Simulation summary

With r²SCAN, we obtain for Hf on the Al site next to O on the N site in AlN a transition level ε(+/2+) measured from the VBM of 3.39 eV, a transition level ε(0/+) measured from the VBM of 3.75 eV, a transition level ε(−/0) measured from the VBM of 4.27 eV and a transition level ε(2−/−) measured from the VBM of 4.72 eV.
Calculations on a Zn monovacancy next to interstitial H in InGaZnO4 (No. 10) (ordered alloy) with HSE06 (remark: the host may rearrange around v_Zn–H_i(+1)) yield a transition level ε(−/+) measured from the VBM of 0.85 eV and a transition level ε(−/+) measured down from the CBM of 2.14 eV.
Calculations on Li on the Zn site in CdZn3Se4 (No. 38) (2a site, fractional coordinates 0, 0, 0.5, growth limit where the defect forms most readily) with r2SCAN+rVV10 with HSE06 band edges yield a formation energy (charge +1, Fermi level at VBM) of 1.58 eV, a formation energy (charge 0, Fermi level at VBM) of 0.88 eV and a formation energy (charge -1, Fermi level at VBM) of 0.94 eV.
Calculations on a configurationally random alloy of ZrGexSi1−xO4 (x = 0.75) (No. 88) with HSE06 yield a calculated E_gap with SO coupling of 5.83 eV, a calculated E_g (direct) of 6.06 eV and a calculated band-gap bowing of 0.14 eV.
Calculations on interstitial H in BeCN2 (No. 119) (Δμ at the growth limit of lowest defect ΔH_f) with r2SCAN with HSE06 band edges yield a formation energy (charge +1, Fermi level at VBM) of 0.01 eV, a formation energy (charge 0, Fermi level at VBM) of 1.79 eV and a formation energy (charge -1, Fermi level at VBM) of 4.21 eV.
Calculations on the (0001) surface of KScO2 (R-3m) (ending in half a plane of K over O, from the bulk band edges) with HSE06 (remark: The ionisation energy lies outside the usual range, so it may be wrong; The electron affinity lies outside the usual range, so it may be wrong) yield an ionisation energy of 1.64 eV.
With HSE06, we obtain for a Ba monovacancy in BaAg2SnSe4 (No. 23) a transition level ε(−/0) measured from the VBM of 0.03 eV, a transition level ε(−/0) measured down from the CBM of 0.83 eV, a transition level ε(2−/−) measured from the VBM of 0.13 eV and a transition level ε(2−/−) measured down from the CBM of 0.74 eV.
Calculations on the LaCo4B (10-10) surface (No. 191) (terminated by half a layer of La2Co2 over CoB) with r²SCAN yield an averaged surface energy E_surf of 1.66 J/m² and a mean direction-averaged surface stress (tensile positive) of 2.1 N/m.
Calculations on a configurationally random alloy of CuGaTeSe (No. 122) with r2SCAN+rVV10 yield a heat of formation of -0.42 eV/atom.
With r2SCAN+rVV10 with HSE06 band edges, we obtain for In vacancy in AgZnInTe3 (Cm) (in the growth that favours it most) (remark: further charges may be stable) a ΔH_f (E_F = E_VBM + E_g/2) of 1.22 eV.
Calculations on a single silicon impurity atom in Mo2Ga2C (No. 194) with r²SCAN (remark: it replaces Ga; with a chemical potential of -0.18 eV for the replaced atom) yield a dissolution energy from the elemental solute of -0.12 eV.
Calculations on the CoSb2O6 (001) surface (No. 136) (terminated by SbO2 over SbO2 and, on the other side, terminated by CoO2 over SbO2) with r2SCAN+U yield an averaged surface energy E_surf of 2.01 J/m², an E_CBM − E_SS (lowest unoccupied surface state) of 0.79 eV and a mean direction-averaged surface stress (tensile positive) of 1.9 N/m.
With r2SCAN+U, we obtain for the rhombohedral La2CoMnO6 (10-11) surface (terminated by half a layer of Co over O) an E_CBM − E_SS (lowest unoccupied surface state) of 0.21 eV and a directionally averaged tensile surface stress of -0.2 N/m.
Calculations on Sn on the Zn site in ZnO with HSE06 yield a transition level ε(+/2+) measured from the VBM of 2.31 eV and a transition level ε(+/2+) measured down from the CBM of 0.22 eV.
With r2SCAN+rVV10 with HSE06 band edges, we obtain for Y on the Sr site in B1 SrSe (Δμ at the growth limit of lowest defect ΔH_f) (remark: further charges may be stable) a formation energy (charge +1, Fermi level at VBM) of -2.46 eV and a formation energy (charge 0, Fermi level at VBM) of 0.54 eV.
With HSE06, we obtain for a configurationally random alloy of CdS1−xTex (x = 0.25) (No. 186) a calculated E_gap of 1.72 eV.